DFT results

Compound & Symmetry & System & Functional & Remark & Result \\
\hline
cubic BiSn$_{4}$In$_{4}$Sb$_{3}$ & P$\bar{4}$3m, #215 & - & DFT-HSE06 & - & energy of formation 0.19 eV/atom \\
triclinic GaRbF$_{3}$ & P$\bar{1}$, #2 & - & PET-MAD-S 1.6 (machine-learned potential) & - & energy of formation -2.81 eV/atom \\
tetragonal Ag$_{4}$O$_{3}$ & I4$_{1}$/amd, #141 & - & DFT-r2SCAN & - & lattice constant a 6.469 Å; lattice constant c 10.80 Å; density 7.045 g/cm³; mean distance to the nearest neighbour 2.085 Å \\
cubic AlMn$_{2}$Mo & Fm$\bar{3}$m, #225 & - & DFT (LDA) & - & calculated band gap 0.00 eV \\
orthorhombic MgSe & Pmmn, #59 & - & DFT-PBEsol & - & elastic Debye temperature 209.2 K \\
orthorhombic NbTaHfC$_{2}$ & Imm2, #44 & +2% isotropic strain within the (001) plane & DFT (LDA) & - & density of states within about 0.2 eV of the Fermi level 0.340 states/eV per atom \\
monoclinic Ge$_{3}$S$_{2}$Se & C2/c, #15 & - & DFT-r2SCAN & - & energy of formation -0.14 eV/atom \\
rhombohedral ZnCdMg$_{2}$O$_{4}$ & R3m, #160 & - & DFT-PBEsol & - & volume 10.3 Å³/atom \\
monoclinic Al$_{2}$Ag$_{2}$SSe$_{3}$ & C2, #5 & +1.2% uniaxial deformation along [100] & HSE12 & - & calculated band gap 2.83 eV \\
IrNiCuAl & F-43m & - & N12 & without LO-TO splitting & top optical phonon 317 cm-1 \\
rhombohedral PtIr$_{2}$Sc$_{4}$ & R$\bar{3}$m, #166 & - & DFT-HSE06 & - & calculated band gap 0.00 eV \\
CdAg2ZrS4 & I-4 & - & r2SCAN+rVV10 & - & energy of formation -0.88 eV/atom \\